{"formula": "slab model of the monoclinic Hf0.5Zr0.5O2 (001) surface (P21/c, free-standing, 6 cation layers)", "case": "Hf and Zr on alternating planes, each surface covered with 2 HF per 27 Å² cell", "xc": "PBEsol on r²SCAN+rVV10 geometries", "remark": "not checked against measurements", "surface formation energy (mean of both faces, relative to the crystal and free HF at 0 K) [J/m2]": -0.68, "total energy referenced to the bulk monoclinic (P21/c) crystal and isolated HF molecules at T = 0 K [meV per cation]": -189.1, "E(parent bulk) − E(monoclinic P21/c bulk) [meV per cation]": 0.1, "total-energy change on adsorption per HF added to the pristine slab (negative if stabilizing) [eV]": -1.912}